DFT results

Compound & Space group & System & Method & Remark & Result \\
\hline
amorphous InGaZnO4 surface with an OH density of 6.9 nm⁻² & - & etch step *In + *OH + HF(g) + HF(g) → *In-F + HF(g) + H2O(g) (HF turning OH into H2O, with a second HF as the proton's relay, with its F going to In), simulation cell with a 1.16 nm² cross-section parallel to the surface & r2SCAN+rVV10 & one patch of a glass that a learned potential made; the saddle covers only a later part of the step; the surface is metastable, as it has a lower form & zero-point energy correction to the activation barrier, measured from the initial state of the path 0.03 eV; zero-point correction to the apparent activation barrier, measured from the separated reactants 0.20 eV \\
alpha-Al2O3 & R-3c & vacancy of Al, charge +3, spin 2, about C1 symmetry, nucleus: O with 4 Al at 1.86 to 1.97 Å, 2.33 Å from the atom with the most spin & HSE06 & a lower, rearranged state exists; the state is in doubt; the ground state is unsure & oxygen-17 hyperfine interaction tensor eigenvalue closest to zero -0.86 MHz; intermediate-magnitude principal value of the ¹⁷O hyperfine tensor -0.91 MHz; ¹⁷O A-tensor eigenvalue of largest magnitude -14.9 MHz; A_iso^core(¹⁷O) 3.79 MHz \\
gaseous VF5⁺ & - & doublet, cation of: vanadium pentafluoride & ωB97X-D3(BJ) & - & Hirshfeld partial charge on vanadium 0.97 e; lowest net atomic charge on F from Hirshfeld population analysis -0.02 e; most positive F net atomic charge by Hirshfeld partitioning 0.11 e; Hirshfeld spin density on V 0.01; min. Hirshfeld spin on one F atom 0.00; maximum Hirshfeld spin population on a single F atom 0.99 \\
Zn single atom + V_Se(top) in free-standing GaSe monolayer & - & - & r2SCAN+rVV10 & not checked against measurements; a lower state that displaces an atom of the sheet isn't counted & E_b for penetration through the sheet, from the most stable site 2.20 eV \\
the reaction MoO(NH3)* → MoO(NH2)* + H* on Mo/N-terminated β-Mo2N(001) & - & - & harmonic transition-state theory on RPBE//rev-vdW-DF2 & - & log10 of the forward rate constant in s⁻¹ at 200 °C 7.1; log10 of the forward rate constant in s⁻¹ at 300 °C 8.0; log10 of the forward rate constant in s⁻¹ at 400 °C 8.7; lg(k_rev/s⁻¹) at 300 °C, site-normalised, unit coverages -1.3 \\
one Ne atom on free-standing monolayer 1H-WS2 with two S vacancies, one in each face and as close as they can be & - & - & r2SCAN+rVV10 & r2SCAN+rVV10 missed its lab check on the few such cases measured; bonds of the sheet break open; new bonds form within the sheet & permeation transition-state energy relative to the gas phase 6.67 eV; penetration barrier relative to the physisorption minimum 6.76 eV \\
2H-MoS2 (P63/mmc) with V on 4.17% of the Mo sites (7.7×10²⁰ cm⁻³) & - & bulk layered crystal, periodic array of neutral dopants, at the undoped r2SCAN+rVV10 lattice, no spin-orbit coupling & LAK on r2SCAN+rVV10 geometries & the same calculation in HSE06 missed its lab check & hole optical effective mass 0.895 m_0; unscreened Drude plasma energy 1.09 eV \\
neutral Ne atom interacting with a neutral Ge atom in vacuum & - & collision treated classically, repulsive wall only, lowest state found, as a function of relative translational energy & scalar-relativistic LDA & not checked against measurements & diffusion cross-section Q⁽¹⁾ at E = 100 eV 2.69 Å²; diffusion cross-section Q⁽¹⁾ at E = 300 eV 1.61 Å²; diffusion cross-section Q⁽¹⁾ at E = 1000 eV 0.763 Å²; diffusion cross-section Q⁽¹⁾ at E = 3000 eV 0.347 Å² \\
β-Si3N4(0001) with 6.0 NH2 and 6.0 NH per nm² & - & band of the symmetric N-H stretch of weakly hydrogen-bonded NH2 bonded to Si (2 modes per cell) at the reacting site before the step N-H* + SiMe3Cl → N-SiMe2Cl* + CH4, 1.5 nm² cell & r2SCAN+rVV10 & not checked against measurements & out-of-plane IR intensity per cell 0.0 km/mol \\
ZrCl4 adsorbed on 4H-SiC(0001), with one OH on each top Si atom & - & coverage 1.02 per nm², intact & r2SCAN+rVV10 & an idealized termination & total Bader charge summed over the adsorbate atoms, net of nuclear charge 0.02 e; change in vacuum level on adsorption 0.10 eV \\
amorphous SiO2 with 4.1 OH per nm² & - & MoO2Cl2 adsorbed on a full inhibitor layer of (3-aminopropyl)triethoxysilane (bound by APTES + H* → SiC7H18NO2* + C2H6O; 1.4 per nm²), 1.45 nm² cell & transition-state theory on HSE06-D3(BJ)//r2SCAN+rVV10 & not checked against measurements; one patch of a glass that a learned potential made; the slab has a lower form; with estimated vibrations & Arrhenius E_a for molecular desorption at 400 °C 1.01 eV; common logarithm of k_des in s⁻¹ for the molecularly adsorbed species leaving intact at 250 °C 8.6; common logarithm of k_des in s⁻¹ for the molecularly adsorbed species leaving intact at 400 °C 10.8; common logarithm of k_des in s⁻¹ for the molecularly adsorbed species leaving intact at 550 °C 12.2 \\
amorphous In-Ga-Zn-O (In:Ga:Zn = 1:3:6) & - & O atom (bonded to 4 Zn; 2.87 Å from the defect) at an O vacancy (charge 0; the missing O was bonded to 4 Zn; nearest metals Zn at 1.6 Å, Zn at 1.7 Å, Zn at 1.8 Å, Zn at 1.9 Å and Zn at 2.7 Å) & HSE06 on r2SCAN geometries & such values missed their lab check; a learned potential made the glass & ¹⁷O QCC (C_Q) 3.06 MHz \\
β-gallium(III) oxide & C2/m & arsenic dopant on an oxygen site (AsO), oxygen site having 3 gallium neighbours, mean distance 1.91 Å, excess of spin-up over spin-down worth 0 μB at charge +1 and 1 μB at charge 0, charge +1 relaxed to a metastable form & DD-r2SCAN & a lower electronic state was found; one charge is never the lowest (negative U); the host also self-traps holes; such values missed their lab check & photon energy of vertical emission on hole capture at charge 0, if radiative 1.64 eV \\
amorphous In-Ga-Zn-O (In:Ga:Zn = 2:1:2) & - & O atom (bonded to 1 In, 1 Ga and 2 Zn; 3.85 Å from the defect) at interstitial H (charge -1; as a hydroxyl; nearest metals Zn at 2.4 Å, Zn at 2.4 Å, Zn at 2.6 Å, In at 2.9 Å and In at 3.0 Å) & HSE06 on r2SCAN geometries & such values missed their lab check; a learned potential made the glass; it may ionize in a larger cell; metals trap two of the electrons, and in HSE06 such forms are almost never as stable as charge +1; includes a lasting rearrangement of the glass; the sign means little, as η is near 1 & ¹⁷O QCC (C_Q) 1.53 MHz \\
InO → In + O (gas phase) & - & - & ωB97M-V//ωB97X-D3(BJ) & not checked against measurements & bond strength (BDE, 0 K) 3.36 eV \\
ZrO2:Mg (3.12 cat%) in the monoclinic P21/c phase with compensating V_O on 1.56% of sites & - & on a (111) polar-phase template at +1% epitaxial strain, in its own energetically favored orientation, one Zr31MgO63 quasirandom configuration & PBEsol & not checked against measurements; the monoclinic phase is strongly distorted & energy relative to the polar orthorhombic Pca2_1 film 17.2 meV per formula unit \\
gas-phase reaction RuH2(PF3)4 → Ru(PF3)4 + H2 & - & - & r2SCAN-D4//PBE0-D3(BJ) & not checked against measurements & enthalpy of reaction at 298 K 152.8 kJ/mol \\
a free-standing (-111) film of 8 cation layers cut from monoclinic (P21/c) HfO2 & - & with 4 H2O taken up on each face per 44 Å² cell & r2SCAN+rVV10 & not checked against measurements & energy with respect to the bulk monoclinic (P21/c) phase and isolated H2O at 0 K -67.6 meV per cation \\
gas-phase ion-pair formation e⁻ + BMe2(SiCl3) → BMe(SiCl3)⁺ + CH3⁻ + e⁻ & - & - & B2GP-PLYP-D3(BJ)//ωB97X-D3(BJ) & not checked against measurements & thermodynamic energy threshold E_thr at 0 K 11.27 eV \\
wurtzite aluminum nitride & - & nitrogen–nitrogen complex (N_i–N_i), lowest-energy configuration for each charge state & HSE06 & not checked against measurements & lowest eigenvalue of the elastic dipole tensor in charge state +2, with the Fermi level at the VBM (positive for lattice expansion) 15.8 eV; middle of the three eigenvalues of the elastic dipole P, charge state q = +2, Fermi level pinned at the VBM, P > 0 for expansion 23.9 eV; largest principal value of the elastic dipole tensor in charge state +2 with the Fermi level at the VBM (positive for lattice expansion) 33.4 eV \\
amorphous In-Ga-Zn-O (In:Ga:Zn = 5:1:6) & - & In atom (bonded to 5 O; 3.98 Å from the defect) at an O vacancy (charge +2; the missing O was bonded to 4 In; nearest metals In at 1.7 Å, In at 2.1 Å, In at 2.3 Å, In at 2.5 Å and Zn at 3.2 Å) & HSE06 on r2SCAN geometries & such values missed their lab check, which had only other elements; a learned potential made the glass; includes a lasting rearrangement of the glass & ¹¹⁵In nuclear quadrupole coupling constant (C_Q) -240 MHz \\
charge-compensated Al-doped HfO2, space group Pbcn (No. 60), 6.25% cation-site doping, 1.56% of O sites vacant & - & on a (111) polar-phase template at +3% epitaxial strain, in its own energetically favored orientation, one Hf30Al2O63 quasirandom configuration & r2SCAN & not checked against measurements & energy difference with respect to the film in the monoclinic phase 24.8 meV per formula unit \\
rutile TiO2 with 2 Al_Ti and 1 V_O per 8-f.u. cell & - & lowest-energy configuration found, (110) film under -1% biaxial strain, space group Cm, ideal rutile axes with a ≤ b & PBEsol & not checked against measurements; undoped rutile TiO2 comes out much too soft; includes local shifts around the defects & mean Ti polar displacement along the a axis 0.052 Å; average polar displacement of Ti along b 0.052 Å; mean polar off-centring of titanium along the c axis 0.039 Å \\
aqueous-phase [Pd(NH3)(H2O)3]2+ & - & square-planar geometry, singlet state & ωB97M-V/SMD//B3LYP-D4 with no outer waters & - & intrinsic atomic orbital (IAO) charge of the Pd atom 1.03 e; intrinsic atomic orbital charge on the ammonia ligand 0.36 e; IAO group charge averaged over the water ligands 0.20 e; most positive H atomic charge (IAO) 0.454 e \\